Computed values

orthorhombic AlBiBa2Te2Se3 (space group Pnma) by Meep, on r²SCAN with the gap of HSE06 -> wire-grid extinction ratio at 248 nm 47.5 dB, wire-grid transmittance at 248 nm 42 %
triclinic Cu11Y6O24 (space group P-1) by Meep, on r²SCAN+U with the gap of HSE06 -> wire-grid extinction ratio at 248 nm 18.0 dB, wire-grid transmittance at 248 nm 44 %
Pb2MgMoO6 (space group Fm-3m) by Meep, on r²SCAN+U with the gap of HSE06 -> wire-grid extinction ratio at 248 nm 24.0 dB, wire-grid transmittance at 248 nm 44 %
SrAg2SiSe4 (space group I222) by Meep, on r²SCAN with the gap of HSE06 -> wire-grid extinction ratio at 248 nm 52.3 dB, wire-grid transmittance at 248 nm 42 %